rev-vdW-DF2 predicts that the band of the rock of CH3 bonded to N (one mode per cell) at the reacting site after the step O-H* + (O)2Hf(NEtMe)2* → (O)3Hf(NEtMe)* + HNEtMe (earlier: Hf(NEtMe)4 binds at O-H and loses NEtMe as HNEtMe, then the grafted group loses NEtMe as HNEtMe to another O-H) on a-SiO2 surface at a coverage of 4.1 OH/nm² (1.5 nm² per periodic cell) (remark: not checked against measurements; one small patch, and a learned potential made the glass; the product may have lower forms) has an infrared intensity (per cell, field normal to the surface) of 0.2 km/mol.
harmonic transition-state theory on rev-vdW-DF2 gives the reaction Co(iPr-amd)2* → Co(iPr-amd)* + iPr-amd* on Si-terminated CoSi2(111) precovered with 6.1 Co per nm² (1.49 nm² cell, iPr-amd: N,N'-diisopropylacetamidinate) (remark: this method missed its lab check on clean surfaces' barriers; DFT didn't follow the whole path; may be too fast, as any rise to the separated fragments isn't counted) a log10 of the reaction probability per collision from the gas (300 °C) of 0.0.
PW6B95-D3(BJ)//ωB97X-D3(BJ) predicts that the protonolysis reaction GeH2(OCH3)2(g) + CH3OH(g) → GeH(OCH3)3(g) + H2(g) has a reaction enthalpy at 298 K of -36.6 kJ/mol.
DD-PBE0 on HSE06 geometries predicts that Tc on Ti's site in rutile TiO2 (P42/mnm) (charge -1, spin 1, about D2h symmetry, nucleus: Ti with 6 O at 1.92 to 1.98 Å, 3.6 Å from the atom with the most spin, mean of 4 alike) (remark: hardly checked against measurements for such a metal; the orbital term is left out, and may be large) has an axial ⁴⁷Ti hyperfine coupling b (A∥ = a + 2b) of 0.10 MHz.
TASK on r2SCAN+rVV10 geometries gives ferroelectric t-PbTiO3(001) (space group P4mm) between O-terminated IrO2(110) electrodes in short circuit (11 cation planes thick, ending in PbO, rutile IrO2 strained to fit the film, single domain) (remark: the same calculation in HSE06 missed its lab check; an electrode reconstructed; an interface reacted) an electron barrier (interface that the polarization points away from) of 1.69 eV, an electron barrier (interface that the polarization points toward) of 1.17 eV, a hole barrier (interface that the polarization points away from) of 0.84 eV and a hole barrier (interface that the polarization points toward) of 1.37 eV.
r²SCAN gives an ordered alloy with Ga substituting for 1 of 8 In atoms in indium monophosphide (F-43m) (electrically neutral F-43m cell of In7GaP8, tensile test along [111], fully relaxed apart from the imposed strain) a transverse strain (perpendicular to the load and to [1-10], at 1% tensile strain) of -0.2 %, a transverse strain (perpendicular to the load and to [1-10], at 2.5% tensile strain) of -0.5 %, a transverse strain (perpendicular to the load and to [1-10], at 5% tensile strain) of -1.0 %, a transverse strain (perpendicular to the load and to [1-10], at 7.5% tensile strain) of -1.4 %, a transverse strain (perpendicular to the load and to [1-10], at 10% tensile strain) of -1.6 % and a transverse strain (perpendicular to the load and to [1-10], at 12.5% tensile strain) of -1.9 %.
rev-vdW-DF2 on r2SCAN+rVV10 geometries gives one N guest atom on free-standing monolayer 1H-MoS2 with a top-and-bottom pair of V_S (closest possible) (remark: barely checked against measurements) a binding energy (at its deepest site, against the free atom, positive if bound) of 6.84 eV, an energy relative to ½ N2 (at its deepest site) of -1.73 eV and an energy relative to an adatom on the pristine sheet (at its deepest site) of -5.40 eV.
ωB97M-V/SMD//B3LYP-D4 predicts that the Si–Si oxidation reaction between the HO2⁻ anion and the SiH(SiH3)2–SiH3 molecular cluster model of silicon in water (stepwise oxidation mechanism, 6 additional explicit waters, etchant concentration 1 mol/L) (remark: this method missed its lab check) has an electronic energy of the reactant complex relative to the separated reactants of -33.7 kJ/mol, an electronic energy of the first transition state relative to the separated reactants (Si-O forms) of -29.9 kJ/mol, an electronic energy of the intermediate relative to the separated reactants (with the bond whole) of -44.4 kJ/mol, an electronic energy of the second transition state relative to the separated reactants (2 Si-O bonds form, Si-Si breaks and O-O breaks) of -0.7 kJ/mol and an electronic energy of the product complex relative to the separated reactants of -534.2 kJ/mol.
PBEsol ΔSCF on r2SCAN+rVV10 geometries gives a C atom (bonded to 2 H, O and C) of intact adsorbed EtOH on bare non-crystalline HfO2 (adsorption density 0.84 nm⁻²) (remark: not checked against measurements; one small patch, and a learned potential made the glass; at best metastable, as a reacted form is lower) a core-level C 1s binding-energy shift (relative to C bonded to 2 H, O and C in gaseous EtOH) of -0.46 eV.
r2SCAN with half a core hole predicts that an O atom (of a hydroxyl; neighbours Ga at 1.89 Å (which has 5 O), Zn at 2.00 Å (4 O); H at 0.976 Å; 0.98 Å from the defect) at interstitial H (charge +1; as a hydroxyl; nearest metals Ga at 2.4 Å, Zn at 2.6 Å, Ga at 2.7 Å, Ga at 3.3 Å and In at 3.4 Å) in a-InGaZnO (In:Ga:Zn = 1:2:1) (broadened by 1 eV, energy scale aligned to the experimental peak of ZnO) (remark: such values missed their lab check; a learned potential made the glass) has an onset of the O K-edge absorption (where the cross-section reaches 0.25 Mb) of 534.64 eV, a centroid of the O K-edge absorption (over 528 to 548 eV) of 539.98 eV and a peak energy of the O K-edge absorption (the only peak) of 539.0 eV.
ωB97M-V/SMD//B3LYP-D4 predicts that the aqueous cleavage of the B-O bond of B(OH)2-OSi(OH)3 (a cluster model of borosilicate glass) by acid hydrolysis with H3O⁺ (2 further explicit waters, etchant at 1 mol/L, associative path) (remark: this method missed its lab check; a structure keeps a stray imaginary mode; probably too high, as the hydronium must stay beside the bond) has an electronic energy of the second transition state relative to the separated reactants (H transfer) of 11.1 kJ/mol.
r²SCAN predicts that an O atom (bonded to 1 In and 2 Ga; 3.90 Å from the defect) at an O vacancy (charge 0; the missing O was bonded to 2 In and 2 Ga; nearest metals In at 1.9 Å, Ga at 1.9 Å, Ga at 2.4 Å, In at 2.4 Å and In at 3.6 Å) in a-InGaZnO (In:Ga:Zn = 2:3:1) (remark: not checked against measurements; a learned potential made the glass; with the core hole its sign may differ) has an initial-state O 1s binding-energy shift (relative to its element's mean in the defect-free film) of -0.80 eV and an initial-state O 1s binding-energy shift (relative to the same atom without the defect) of -0.17 eV.
RPBE//rev-vdW-DF2 predicts that H2O2* + Cl* → OOH* + HCl* over Mo(110) at an Cl precoverage of 8.9 per nm² (slab cell with a surface area of 1.12 nm²) (remark: an adsorbed state may be short-lived; only a state on top of the layer, and a chemisorbed one may have been missed; the saddle has no imaginary mode on a rigid slab; the layer rearranges into a higher form than its reference, and a lower one may exist; a reactant or product has no intact minimum) has an activation barrier from the separately adsorbed reactants of 0.99 eV.
DD-PBE0 on HSE06 geometries gives Al on Sn's site next to Ga on Sn's site in rutile SnO2 (P42/mnm) (charge -1, spin 1/2, about Cs symmetry, nucleus: Sn with 6 O at 2.05 to 2.09 Å, 4.79 Å from the atom with the most spin, mean of 2 alike) (remark: the isotropic part lacks core polarization) an isotropic ¹¹⁹Sn hyperfine coupling a of 8.91 MHz and an axial ¹¹⁹Sn hyperfine coupling b (A∥ = a + 2b) of -0.78 MHz.
r2SCAN with semicore states predicts that an O atom (bonded to 4 Zn at 1.93 to 2.07 Å) in amorphous In-Zn oxide (In:Zn = 1:3) (defect-free, quenched sample 7) (remark: such values missed their lab check; a learned potential made the glass) has a quadrupole coupling C_Q of ¹⁷O of -1.39 MHz.
r2SCAN with HSE06 band edges predicts that the point defect Mg_Dy in bixbyite dysprosium(III) oxide (substitutional 8a site bonded to 6 O, mean bond length at the site 2.28 Å, atoms exchanged with the pure elemental phases) (remark: the guest's 4f shell is frozen; not checked against measurements) has a formation energy with Fermi level in mid gap of 3.85 eV.
HSE06 ΔSCF on r2SCAN+rVV10 geometries predicts that a surface O atom (bonded to 2 Zr, and to C of the adsorbate; level with the adsorbate-free surface's top heavy atom) beside intact adsorbed dicobalt hexacarbonyl tert-butylacetylene on clean m-ZrO2(-111) (adsorption density 0.75 nm⁻²) (remark: its lab check passed, but had no case like this; at best metastable, as a reacted form is lower; less sure, as electrons probably drifted into a level that the hole pulls down) has a core-level O 1s binding energy (from the vacuum level of the adsorbate-free surface, calibrated to one measured line) of 536.40 eV and a core-level O 1s binding-energy shift (relative to the substrate's own line) of 1.22 eV.
PBEsol gives the band of the O-H stretch of hydrogen-bonded OH bonded to two Al (the higher in wavenumber of 2 such; one mode per cell) at the reacting site after the step O-SiMe3* + AlMe3 → O-AlMe2* + SiMe4 (earlier: SiMe3(NMe2) binds at O-H and loses NMe2 as HNMe2) on hydroxylated α-Al2O3(0001) with a bridging OH density of 15.3 nm⁻² (1.4 nm² per periodic cell) (remark: such values missed their lab check in r2SCAN+rVV10; the product may have lower forms) a harmonic wavenumber of 3679 cm-1.
HSE06 predicts that substitutional N on an O site with added H near the amorphous Al2O3/amorphous InGaZn4O7 interface (6.4 Å into the a-InGaZn4O7 from interface 1) (remark: one site in one model; a nearby site is lower; a lower state of another sort isn't counted; includes a wider rearrangement of the stack; an unsure charge correction; not checked against measurements) has a binding energy (positive if bound) relative to a free H atom (Fermi level at the VBM of amorphous InGaZn4O7) of 4.85 eV.
rev-vdW-DF2 predicts that the elementary step SiHCl3(ads) → SiHCl2(ads) + Cl(ads) on CO-precovered (5.7 nm⁻²) δ-Ni2Si(100) with Ni termination, indexed in the b < a < c setting (slab cell with a surface area of 1.05 nm²) (remark: not checked against measurements; the layer rearranges into a higher form than its reference, and a lower one may exist; it may split as it lands) has a reaction energy (each species adsorbed separately) of -0.71 eV.
HSE06 gives the Fe_Ga–Ge_Ga center in β-gallia (C2/m) (charge +1, spin 5/2, on the Ga site with 4 O at a mean 1.84 Å and the Ga site with 6 O at a mean 2.00 Å, about C1 symmetry, nucleus: O with 2 Ga at 1.84 to 1.93 Å and 1 Fe at 1.95 Å, 1.95 Å from the atom with the most spin) a net p spin on the atom (in its PAW sphere) of 0.106 electrons.
r2SCAN+rVV10 gives the band of the symmetric N-C stretch of CH3 bonded to N (one mode per cell) at the reacting site before the step NMe2* → NMe* + CH3* (earlier: NMe2 is adsorbed alone) on bare (0001)-oriented Ru (1.0 nm² per periodic cell) (remark: such values missed their lab check in r2SCAN+rVV10) a harmonic wavenumber of 924 cm-1 and a harmonic wavenumber with D in place of H of 804 cm-1.
HSE06 predicts that the point defect Sc_Si in disilicon dinitride oxide (Cmc2_1) (charge 0, spin 1/2, about C1 symmetry, nucleus: Si with 1 O at 1.61 Å and 3 N at 1.71 to 1.75 Å, 1.75 Å from the atom with the most spin) has a net spin on the atom (in its Voronoi cell) of -0.003 electrons, a net s spin on the atom (in its PAW sphere) of -0.003 electrons, a net p spin on the atom (in its PAW sphere) of -0.008 electrons and a net d spin on the atom (in its PAW sphere) of 0.002 electrons.
rev-vdW-DF2//r2SCAN+rVV10 predicts that the etch step *GaCl + Cl2(g) → *GaCl-Cl + Cl (on 1 As), where Cl is shared with Ga (Cl2 splitting its Cl-Cl bond; once the site has reacted with 1 Cl2) on bare (110)-oriented GaAs substrate (A_cell = 1.35 nm²) (remark: not checked against measurements) has an adsorption energy before reaction (negative if bound) of -0.69 eV and a reaction energy (from the separated reactants to the product) of -2.19 eV.